First-principles data

Calculations on Li3ScP2 (P-3m1) with r²SCAN+SOC yield a valence-band spin splitting of 0.00 meV, a valence-band linear Rashba/Dresselhaus spin-splitting coefficient of 0.00 eV Å, a magnitude of the conduction-band spin splitting of 0.00 meV and a spin-splitting coefficient α for conduction electrons of 0.00 eV Å.